Computed values

4H-carborundum, Ga–O complex (Ga<sub>Si</sub>–O<sub>i</sub>), 4H polytype, charge 0, spin 1/2, on the quasi-cubic site of Si, about Cs symmetry, nucleus: C with 4 Si at 1.86 to 1.90 Å, 2.83 Å from the atom with the most spin, mean of 2 alike / r²SCAN on HSE06 geometries (remark: in a test radical the isotropic part was over 25% off the all-electron value) / ¹³C Fermi contact term a 22.7 MHz / dipolar ¹³C hyperfine coupling constant T (A∥ = a<sub>iso</sub> + 2T) 4.02 MHz